| compound | space group | theory | result |
|---|---|---|---|
| ErPtGe | Pnma | linear response in r2SCAN | electron-phonon mass enhancement parameter λ 0.50 |
| Cu2SiSe3 | Cc | Boltzmann equation in r2SCAN+rVV10 | κL,max/κL,min (r2SCAN+vdW, 300 K) 1.1; lattice thermal conductivity along the least conductive direction at 300 K (dispersion-corrected r2SCAN) 3.80 W m-1 K-1; mode-averaged phonon linewidth normalized by frequency at 300 K in r2SCAN with van der Waals corrections 3.3 %; mean κ_lat at T = 300 K obtained by solving the phonon Boltzmann equation with r2SCAN force constants 3.99 W m-1 K-1 |
| WNi6Al | P4/mmm | r2SCAN | V/N 11.4 Å^3/atom |
| (0001) KSnAs surface | P6_3mc | r2SCAN | E_surf 0.44 J/m^2 |
| (110) MnFeGa2 surface | P4/mmm | r2SCAN | work function 4.07 eV |
| La4Bi2Te | I-42d | r2SCAN+rVV10 | volumetric mass density 7.88 g/cm³; formation energy with respect to competing phases 47 meV/atom; E_coh per atom 4.77 eV/atom; density of states at the Fermi level 0.99 per eV per atom |
| FeCo3B4 | Pm | r2SCAN | intermediate-to-maximum principal plasma frequency ratio 0.83; solar-weighted absorptance of a planar surface 42 %; T_vis (daylight, 10 nm thick film) 22.1 %; −Re(ε)/Im(ε) at a wavelength of 555 nm 0.14; reflectance R at λ = 555 nm 56 %; reflectance contrast between polarisations at 555 nm 12 points |
| AuBi2 | I4/mmm | r2SCAN+rVV10 | formation energy per atom 0.17 eV/atom |